Simulation summary

| Crystal | Symmetry | System | Theory | Remark | Result |
|---|---|---|---|---|---|
| C15 ZrCo₂ | - | W_Zr defect, 1 out of 8 | DFT (r2SCAN) | - | near-Fermi-level density of states (DOS, window half-width ≈ 0.4 eV) 1.262 states/eV per atom |
| AgAlS₂ | Pna2₁ | Se_S defect (site 2 of 2), 1 out of 16 | DFT (LDA) | doubtful: it includes the strain energy of another functional's geometry | substitution energy 0.56 eV |
| (010)-oriented HfZr₂Rh₂NiAl₃ surface | Amm2 | 18.2 Å thick layer | DFT (r2SCAN) | - | near-Fermi-level density of states (DOS, window half-width ≈ 0.2 eV) 0.620 states/eV per atom |
| (110)-oriented FrAt surface | Pm-3m | 16.5 Å thick layer | LAK | - | calculated band gap Eg 2.66 eV |
| Ir₂Co₃NiAl₂ | Pmmm | - | PBEsol+DMFT | - | largest local d moment surviving at long times in the paramagnet 0.643 Bohr magnetons; highest instantaneous on-site magnetic moment of the d electrons 1.558 Bohr magnetons; mass enhancement m*/m 1.751 |
| WSSe | Pnnm | freestanding sheet, 1 ML | sX-LDA | - | E_vac − E_CBM 3.94 eV |
| MgTa₂N₄ | Cmcm | O_N defect (next to 2 Mg and 2 Ta), 1 out of 24 | DFT (r2SCAN) | - | lattice parameter along the a axis 3.013 angstrom; b 9.904 angstrom; cell length c 10.36 angstrom; average of the 4 shortest interatomic distances from the doping site 2.111 angstrom; volume change per atom -0.642 % |
| Co₂AgCu | I4/mmm | - | PBEsol+DMFT | - | largest local d moment surviving at long times in the paramagnet 1.512 Bohr magnetons; highest instantaneous on-site magnetic moment of the d electrons 1.814 Bohr magnetons; mass enhancement m*/m 7.410 |
| Y₄SiPTe₂ | P2/m | As_Si defect, 1 out of 4 | SevenNet-l3i5 (machine-learned potential) | - | substitution energy -1.43 eV |
| Hf₃ZrBi₂As₂ | P3m1 | Pb_As defect (next to 6 Hf), 1 out of 8 | OFR2 | doubtful: it includes the strain energy of another functional's geometry | substitution energy 2.76 eV |
| Sc2S2BrI | - | sheet | DFT (r2SCAN) | - | lattice parameter along the a axis 3.846 angstrom; b 5.086 angstrom; out-of-plane distance between the outermost atoms 6.059 angstrom |
| Ca₂BN₂F | Pnma | - | M05-2X | - | calculated largest eigenvalue gap in the neighborhood of the Fermi level 6.583 eV; calculated HOMO-LUMO energy gap ΔEHL 6.583 eV |
| AgCu3Ni2Sn2 | R-3m | (11-20) surface, 6.4 Å film | hybrid DFT (HSE06) | - | calculated band gap Eg 0.00 eV |
| (101)-oriented Ni₂AuIn₂ surface | P4/mbm | 12.0 Å thick layer | DFT-PBEsol | - | work function Φ 4.42 eV |
| BiAlTe₃ | P2₁/m | - | hybrid DFT (HSE06) | - | calculated band gap Eg 0.65 eV |
| ScSb5Se3Te6 | P1 | neutral Te-on-Sb antisite (site 2 of 5), 30-atom cell | r²SCAN+D3(BJ) | - | mean outward displacement of first-shell atoms from the defect site 0.067 angstrom; largest displacement magnitude among host-lattice atoms 0.296 angstrom |
| (11-20)-oriented PbSnSe₂ surface | R-3m | 4.3 Å thick layer | DFT (r2SCAN) | - | average nearest-neighbor distance 2.779 angstrom; slab thickness between the outermost nuclei 2.109 angstrom; minimum distance between any two atoms 2.739 angstrom |
| (110)-oriented Ti₂CrRh surface | P4/mmm | 8.5 Å thick layer | r²SCAN+rVV10 | - | total magnetic moment per atom 0.52 μB/atom |
| (110)-oriented ScTiIrNi surface | F-43m | 10.9 Å thick layer | HISS+SOC | - | work function Φ 3.88 eV |
| VSnSSe₃ | Pm | freestanding sheet, 2L | rVV10 | doubtful: the cells may differ in a second way, such as a distortion that only some of them made, so their differences needn't come from the stated change | total magnetic moment per atom 0.14 μB/atom |
| Ti2V2GeSi | P4mm | - | DFT (LDA) | - | near-Fermi-level density of states (DOS, window half-width ≈ 0.4 eV) 0.606 states/eV per atom |
| Y6In2C | Fm-3m | Si substituting for C, 1 in 4 | DFT (LDA) | - | near-Fermi-level density of states (DOS, window half-width ≈ 0.4 eV) 0.711 states/eV per atom |
| rock salt ZrN | - | Pd_Zr defect, 1 out of 16 | DFT (r2SCAN) | - | near-Fermi-level density of states (DOS, window half-width ≈ 0.4 eV) 0.312 states/eV per atom |
| MgNi2Sb | Fm-3m | Mn substituting for Ni, 1 in 16 | hybrid DFT (HSE06) | - | substitution energy 0.78 eV |